formula  space group  system  theory  remark  result
C54 titanium disilicide  -  substitutional iridium on the silicon site, sublattice concentration 1/24  HSE06  -  energy of substitution 0.96 eV
TiSn2O6  P42/mnm  F substituting for O (site 2 of 2), 1 in 24  r2SCAN+D3(BJ)-ATM  -  total spin moment m_s of the cell 1 μ_B; maximum site-projected spin moment 0.229 μ_B
trigonal LaAlGe2  No. 164  -  PBEsol  -  V/N 22.4 Å³/atom
Mg2SeI2  P-3m1  sheet, 3 layers  HSE06+D3  -  E_vac − E_CBM 3.31 eV
orthorhombic HfTi2NbN4  No. 65  substitutional sulfur on the nitrogen site (next to 2 Hf, 2 Nb and 2 Ti), sublattice concentration 1/16  r²SCAN  -  unit-cell parameter a 6.275 angstrom; unit cell dimension b 8.792 angstrom; length of lattice vector c 3.137 angstrom; mean distance between the dopant and its 6 nearest neighbours 2.432 angstrom; per-atom volume change ΔV/V_0 3.854 %
BaMnN3  Cmcm  (100) surface, 8.3 Å film  HSE06  -  electronic DOS in a window of about ±0.2 eV centered on the Fermi energy 0.282 states/eV per atom
rhombohedral K4ZnSb2  No. 166  (10-10) slab, 8.6 Å thin film  r²SCAN  -  ionisation energy 2.38 eV
Zr2AuAg  P4mm  (110) surface, 4.9 Å film  HSE06  -  WF 4.03 eV
trigonal RuCo2Ag  No. 156  -  PBEsol  -  formation energy from the elements 0.31 eV/atom
V6Mo  -  (100) film, about 9 Å thick ({332} on the underlying cubic axes)  HSE06  -  electronic DOS in a window of about ±0.2 eV centered on the Fermi energy 0.793 states/eV per atom
monoclinic Hf2Ti2GeSi7  No. 5  neutral silicon-site vacancy (next to 1 Ge, 3 Hf, 4 Si and 2 Ti), supercell of 24 atoms  r2SCAN+SOC  -  electronic DOS in a window of about ±0.4 eV centered on the Fermi energy 0.432 states/eV per atom
VO  P4/nmm  neutral V vacancy, 32-atom cell, O-rich  r²SCAN  doubtful: the cells may be in different spin or electronic states, so their differences needn't come from the stated change  formation energy E_f -10.84 eV
Ge7C  Imm2  neutral Cu interstitial, 32-atom cell, C-rich  PBEsol+D3  doubtful: it includes the strain energy of another functional's geometry  formation energy E_f 0.68 eV
Ba2EuTaO6  I4/m  -  PBEsol  -  unit-cell parameter a 5.952 angstrom; length of lattice vector c 8.554 angstrom
tetragonal V4Co5  No. 139  -  r²SCAN  -  unit-cell parameter a 7.631 angstrom; length of lattice vector c 3.489 angstrom; mass per unit volume 8.147 g/cc; mean nearest-neighbour distance 2.412 angstrom; average nearest-neighbor distance around Co (CN = 12) 2.487 angstrom
tetragonal Ba2NiO4  No. 139  -  SevenNet-0 (machine-learned potential)  -  C44 20.77 GPa; Poisson's ratio ν_H in the Hill approximation 0.293
tetragonal Ag2CdSiTe4  No. 121  (100) slab, 9.4 Å thin film  r²SCAN  -  ionisation energy 5.39 eV
Ir4Rh3  I4/mmm  (101) surface, 8.0 Å film  LDA  -  electronic DOS in a window of about ±0.2 eV centered on the Fermi energy 1.420 states/eV per atom
hexagonal UPt3  No. 194  (0001) slab, 5.0 Å thin film  r²SCAN  -  surface energy per unit area 1.49 J m-2
rhombohedral Pt3GaO8  No. 166  substitutional germanium on the gallium site, sublattice concentration 1/4  BEEF-vdW  doubtful: it includes the strain energy of another functional's geometry  energy of substitution -0.71 eV
tetragonal CuAg4Al4  No. 139  -  BEEF-vdW  doubtful: it includes the strain energy of another functional's geometry  ΔH_mix relative to Cu5Al4 (I4/mmm) and Ag5Al4 (I4/mmm) 38.00 meV atom⁻¹
tetragonal Al2GeTe  No. 122  -  HSE06  doubtful  average electron effective mass 0.33 m_0
tetragonal Mg2CdZnSe4  No. 121  -  PBEsol  -  V/N 25.6 Å³/atom
trigonal HgAsP  No. 156  (11-20) slab, 10.5 Å thin film  PBEsol  -  mean nearest-neighbour distance 2.528 angstrom; height difference between the highest and lowest nuclei in the film 8.732 angstrom; smallest interatomic separation 2.325 angstrom